- silicon dangling-bond defect with one germanium, one oxygen and one silicon neighbor close to the interface of SiO₂ on Si₀.₅Ge₀.₅(001) strained to the silicon lattice constant, 0.7 Å into the Si0.5Ge0.5 from interface 2, total charge 0, reaction: Si• + HF → Si-F + H: LC-ωPBE (remark: one path at one site in one model; the released atom ends up bonded, not free; an end point may not be fully relaxed; the path dips below its end; not checked against measurements) ΔE_FS vs. DB⁰ + HF(g) -0.37 eV